First-principles data

Task: estimate the DFT (PBEsol) result for tetragonal Pd<sub>30</sub>Ni<sub>5</sub>B<sub>4</sub> in I4/m (remark: the magnetic order is undecided).
Answer: magnetic moment 0.19 μ_B/atom

Task: estimate the HSE06 hybrid DFT result for monoclinic V<sub>2</sub>Mg<sub>3</sub>O<sub>5</sub> in C2/m.
Answer: magnetic moment 0.00 μ_B/atom

Task: estimate the r2SCAN meta-GGA result for orthorhombic NiV<sub>2</sub> in Cmmm.
Answer: magnetic moment 0.00 μ_B/atom

Task: estimate the r2SCAN meta-GGA result for orthorhombic Nb<sub>2</sub>TaLiN<sub>4</sub> in Pnnm.
Answer: magnetic moment 0.00 μ_B/atom

Task: estimate the r2SCAN+U+rVV10 result for Bi2FePdO6 in P-1.
Answer: magnetic moment 0.00 μ_B/atom

Q: What does r2SCAN meta-GGA give for Cd2Sc2O5 in Cm?
A: The magnetic moment is 0.00 μ_B/atom.

Q: What does r2SCAN meta-GGA give for cubic FeMo<sub>3</sub> in Pm-3n?
A: The magnetic moment is 0.00 μ_B/atom.

Q: What does r2SCAN meta-GGA give for monoclinic Be<sub>4</sub>ScC<sub>2</sub>N in P2<sub>1</sub>/m?
A: The magnetic moment is 0.00 μ_B/atom.

Q: What does r2SCAN meta-GGA give for orthorhombic ordered AgIn<sub>0.5</sub>Al<sub>0.5</sub>O<sub>2</sub> in Pbcn?
A: The magnetic moment is 0.00 μ_B/atom.

Q: What does r2SCAN meta-GGA give for YSn4Ta3O13 in P1?
A: The magnetic moment is 0.00 μ_B/atom.

Task: estimate the r2SCAN+rVV10 result for orthorhombic Ta<sub>3</sub>Se<sub>4</sub> in Pnnm.
Answer: magnetic moment 0.00 μ_B/atom

Q: What does r2SCAN meta-GGA give for orthorhombic VTiTbN<sub>4</sub> in P2<sub>1</sub>2<sub>1</sub>2<sub>1</sub> (remark: 4f moments left out)?
A: The magnetic moment is 0.00 μ_B/atom.

Q: What does r2SCAN meta-GGA give for trigonal Tc<sub>9</sub>Sr<sub>7</sub>O<sub>27</sub> in P-31m?
A: The magnetic moment is 0.00 μ_B/atom.

Task: estimate the r2SCAN meta-GGA result for TiAu8 in I4/mmm.
Answer: magnetic moment 0.00 μ_B/atom

Task: estimate the r2SCAN meta-GGA result for Na2BaMgI6 in Pc.
Answer: magnetic moment 0.00 μ_B/atom

Task: estimate the r2SCAN meta-GGA result for monoclinic SbO<sub>2</sub>F in C2/c.
Answer: magnetic moment 0.00 μ_B/atom

Task: estimate the r2SCAN meta-GGA result for orthorhombic Sn<sub>6</sub>TlCo<sub>2</sub>La<sub>3</sub> in Cmmm (remark: the magnetic order is undecided).
Answer: magnetic moment 0.14 μ_B/atom

When Fe3Al (Fm-3m) is measured, the saturation moment per atom is 1.3 μB.
Q: What does revTPSS give for L12 triiron aluminide?
A: The magnetic moment is 1.73 μ_B/atom.

Q: What does r2SCAN+rVV10 give for orthorhombic ZrZn<sub>2</sub>S<sub>4</sub> in Pnnm?
A: The magnetic moment is 0.00 μ_B/atom.

Q: What does r2SCAN+U+rVV10 give for CoWO4(CO2) in Pc?
A: The magnetic moment is 0.00 μ_B/atom.

Task: estimate the r2SCANh result for BaCoRuH6 in Cc.
Answer: magnetic moment 0.00 μ_B/atom

Task: estimate the r2SCAN+U+rVV10 result for triclinic IrNiCl<sub>5</sub> in P-1.
Answer: magnetic moment 0.00 μ_B/atom

Q: What does r2SCAN+U give for monoclinic Cu<sub>8</sub>Ca<sub>3</sub>O<sub>11</sub> in P2/m?
A: The magnetic moment is 0.00 μ_B/atom.

Q: What does r2SCAN+rVV10 give for K5Ti6Te12 in C2/m (remark: the magnetic order is undecided)?
A: The magnetic moment is 0.22 μ_B/atom.

Q: What does r2SCAN+rVV10 give for ZnTi2GeS6 in Imma?
A: The magnetic moment is 0.00 μ_B/atom.

Task: estimate the r2SCAN meta-GGA result for triclinic SnIrNiMnV<sub>4</sub> in P1.
Answer: magnetic moment 0.11 μ_B/atom

Task: estimate the r2SCAN meta-GGA result for orthorhombic Co<sub>4</sub>Mg<sub>3</sub>Ge<sub>3</sub> in Cmcm (remark: the magnetic order is undecided).
Answer: magnetic moment 0.00 μ_B/atom

Q: What does r2SCAN+rVV10 give for Zn2TeS in I4/mmm?
A: The magnetic moment is 0.00 μ_B/atom.

Task: estimate the r2SCAN meta-GGA result for cryolite-type sodium hexafluoronickelate(III) (remark: the magnetic order is undecided).
Answer: magnetic moment 0.10 μ_B/atom

Q: What does r2SCAN+rVV10 give for hexagonal ordered Rb<sub>0.5</sub>Na<sub>0.5</sub>S in P-62m?
A: The magnetic moment is 0.00 μ_B/atom.

Q: What does r2SCAN meta-GGA give for Al2HfN3 in P-3m1?
A: The magnetic moment is 0.00 μ_B/atom.

Task: estimate the r2SCAN meta-GGA result for rhombohedral indium(III) sulfide (In<sub>2</sub>S<sub>3</sub>) in R-3.
Answer: magnetic moment 0.00 μ_B/atom